First-principles data

tetragonal YCo₄As₂ [P4₂/mnm, #136] / DFT (r2SCAN) / nearest neighbours (Co–As): 2.39 Å / nearest neighbours (Y–As): 2.89 Å
triclinic C₂₂H₂₀N₂O₈ [P1̄, #2] / r2SCAN+rVV10 / nearest neighbours (H–O): 1.03 Å / nearest neighbours (H–N): 1.04 Å / nearest neighbours (C–H): 1.08 Å / nearest neighbours (C–O): 1.23 Å / nearest neighbours (C–C): 1.39 Å
PbYbCuSe3 [Cmcm] / DFT (r2SCAN) / nearest neighbours (Cu–Se): 2.44 Å / nearest neighbours (Yb–Se): 2.85 Å / nearest neighbours (Pb–Se): 3.10 Å
hexagonal MgNi₂Si [P6₃/mmc, #194] / DFT (r2SCAN) / nearest neighbours (Ni–Si): 2.31 Å / nearest neighbours (Mg–Ni): 2.61 Å
orthorhombic Nb₆NiC₄ [Cmcm, #63] / DFT (r2SCAN) / nearest neighbours (Nb–C): 2.13 Å / nearest neighbours (Nb–Ni): 2.47 Å
monoclinic Cm(CO₃)₂ [Cc, #9] / DFT (r2SCAN) / nearest neighbours (C–O): 1.25 Å / nearest neighbours (Cm–O): 2.38 Å
tetragonal MnGaSi [I4/mmm, #139] / DFT (r2SCAN) / nearest neighbours (Mn–Si): 2.33 Å / nearest neighbours (Ga–Ga): 2.53 Å
hexagonal K₃EuGe₂O₇ [P6₃/mmc, #194] / DFT (r2SCAN) / nearest neighbours (Ge–O): 1.74 Å / nearest neighbours (Eu–O): 2.29 Å / nearest neighbours (K–O): 2.93 Å
cubic NbNi₄Cu [F4̄3m, #216] / DFT (r2SCAN) / nearest neighbours (Ni–Ni): 2.31 Å / nearest neighbours (Nb–Ni): 2.72 Å / nearest neighbours (Ni–Cu): 2.72 Å
CoSO4 [I-4] / r2SCAN+U / nearest neighbours (S–O): 1.48 Å / nearest neighbours (Co–O): 1.96 Å
cubic NdRuSn₃ [Pm3̄n, #223] / DFT (r2SCAN) / nearest neighbours (Ru–Sn): 2.68 Å / nearest neighbours (Nd–Sn): 3.40 Å
orthorhombic RbNa₂CrH₆ [Pnnm, #58] / DFT (r2SCAN) / nearest neighbours (Cr–H): 1.70 Å / nearest neighbours (Na–H): 2.27 Å / nearest neighbours (Rb–H): 2.58 Å
tetragonal FeZn₄ [I4/m, #87] / DFT (r2SCAN) / nearest neighbours (Zn–Zn): 2.61 Å / nearest neighbours (Fe–Zn): 2.64 Å
rhombohedral Sr₃Sb₂Te₂S₄ [R3̄m, #166] / r2SCAN+rVV10 / nearest neighbours (Sb–Te): 2.98 Å / nearest neighbours (Sr–S): 2.98 Å
hexagonal CaSn₂P₂ [P6₃/mmc, #194] / r2SCAN+rVV10 / nearest neighbours (Sn–P): 2.67 Å / nearest neighbours (Ca–P): 2.91 Å
LaSe2F [Pm] / r2SCAN+rVV10 / nearest neighbours (Se–Se): 2.38 Å / nearest neighbours (La–F): 2.41 Å